OsInO4 (P2/c, #13) was studied in DFT (r2SCAN), where its net magnetization equals 0.0 μB/atom. Hf2Zn3Al (R-3m) was studied in DFT (r2SCAN) (remark: the magnetic order is undecided), where its net magnetization equals 0.0 μB/atom. La4YN5 (I4/m) was studied in DFT (r2SCAN), where its net magnetization equals 0.0 μB/atom. Within DFT (r2SCAN), Ti3VN4 (Pm-3m) is found to have a net magnetization of 0.0 μB/atom. Within hybrid DFT (HSE06), Sr3Zr2O7 (Ccce) is found to have a net magnetization of 0.0 μB/atom. Within hybrid DFT (HSE06), Mo6Th2SrK2O24 (P-1, #2) is found to have a net magnetization of 0.0 μB/atom. ZnRhTi (P-3m1, #164) was studied in DFT (r2SCAN), where its net magnetization equals 0.0 μB/atom. Al3Zn2Y3 (Cmcm, #63) was studied in DFT (r2SCAN), where its net magnetization equals 0.1 μB/atom. GaAl4Sb5 (R3m) was studied in DFT (r2SCAN), where its net magnetization equals 0.0 μB/atom. K3SbSeS3 (Cmc2_1, #36) was studied in DFT (r2SCAN), where its net magnetization equals 0.0 μB/atom. pyrochlore Hg2Sb2O7 was studied in r2SCAN+rVV10, where its net magnetization equals 0.0 μB/atom. TiZrTe4 (P2/m, #10) was studied in r2SCAN+rVV10, where its net magnetization equals 0.0 μB/atom.